When the beryllium zinc oxide BeZnO₂ [Pmn2₁] (-3% biaxial strain parallel to (001)) is calculated with PBE, the distance from Be to its farthest first-shell neighbor is 1.732 Å and the out-of-plane strain ε⊥ for the (001) orientation is 2.510 %.
We ran PBEsol on BeHg₂Zn intermetallic [P2₁] (uniaxially strained by -1.5% along [001]) and found that its distance from Be to its farthest first-shell neighbor is 2.569 Å and its strain averaged over the two transverse directions is 0.354 %.
When Be4 Br3 I5 [P1] (at a pressure of 1 GPa) is calculated with r²SCAN+D3(BJ), the distance from Be to its farthest first-shell neighbor is 2.410 Å and the relative volume variation is -8.110 %.